- CaTa$_{2}$O$_{6}$ (010) (space group C2/m, no. 12), film thickness 3.8 Å: GGA-PBEsol VBM depth below vacuum 7.23 eV
- MgRh3B (space group C2): r²SCAN unit-cell parameter a 5.595 Å, b-axis lattice constant 8.185 Å, lattice constant c 2.885 Å
- ScSe$_{2}$, nanosheet: GGA-PBEsol EA 4.45 eV
- LaIrAl$_{6}$ (space group P4/mmm, no. 123), Ba substitutional on La, site fraction 1/4: PBEsol+SOC mean density of states in a window of roughly ±0.4 eV centred on E$_{F}$ 0.345 states/eV per atom
- Cd$_{6}$Se$_{5}$Te (space group Pmm2, no. 25), neutral interstitial F atom, 24-atom supercell, referenced to the pure elements: r²SCAN+SOC formation energy -2.12 eV
- Pt$_{2}$AgZn$_{2}$, film with its surfaces parallel to the (100) planes, slab thickness of about 7 Å, surface indexed in the ordered cell: DFT-LDA vacuum work function 5.02 eV
- Ag$_{4}$SiCO$_{6}$ (space group Pm, no. 6): HSE (remark: doubtful: it includes the strain energy of another functional's geometry) formation enthalpy -1.08 eV per atom
- ordered Cd$_{0.25}$Hg$_{0.75}$Te (space group Pmn2$_{1}$, no. 31): PET-MAD-S 1.6 (machine-learned potential) shear modulus (VRH average) 13.66 GPa, Young's modulus (Voigt–Reuss–Hill average) 36.72 GPa, Poisson's ratio ν$_{H}$ in the Hill approximation 0.344, polycrystalline longitudinal sound velocity 2.833 km s⁻¹, polycrystalline shear wave velocity 1.381 km s⁻¹, Debye temperature from elastic constants 140.6 K
- HfCo2Ga (space group Fm-3m), neutral Hf-on-Ga antisite, 32-atom cell: GGA-PBEsol mean density of states in a window of roughly ±0.4 eV centred on E$_{F}$ 0.580 states/eV per atom, spin polarisation of the electronic states near the Fermi level 22.80 %, net spin magnetic moment per cell 8.348 μ_B, maximum site-projected spin moment 0.597 μ_B
- Pd$_{5}$BiSe$_{2}$ (space group I4/mmm, no. 139): r²SCAN+D3(BJ) mean density of states in a window of roughly ±0.2 eV centred on E$_{F}$ 0.474 states/eV per atom
- Cu11Ga3 (space group Pm), Si substituting for Ga (site 1 of 2), 1 in 6: DFT-LDA mean density of states in a window of roughly ±0.4 eV centred on E$_{F}$ 0.290 states/eV per atom
- Sn$_{5}$BiSb$_{4}$ (space group I4/mmm, no. 139): PET-OMat-S (machine-learned potential) (remark: without LO-TO splitting) maximum zone-center phonon frequency (no LO-TO splitting) 124 1/cm
- Y$_{6}$PtZn$_{5}$ (010) (space group Cmmm, no. 65), film thickness 7.4 Å: r²SCAN+SOC vacuum work function 3.64 eV
- IrPt (100) (space group P4/nmm, no. 129), film thickness 8.2 Å: vdW-DF3-opt2 (remark: doubtful: it includes the strain energy of another functional's geometry) surface energy 2.84 J m⁻²
- Ca$_{2}$CoNiN$_{2}$ (space group Pmmm, no. 47), Fe substitutional on Co, site fraction 1/4: r²SCAN (remark: doubtful) spin polarisation of the electronic states near the Fermi level -20.81 %, net spin magnetic moment per cell 6.502 μ_B, maximum site-projected spin moment 2.606 μ_B
- SrPtZn (space group P63/mmc), (11-20) surface, 8.7 Å film: vdW-DF2 (remark: doubtful) mean density of states in a window of roughly ±0.2 eV centred on E$_{F}$ 0.394 states/eV per atom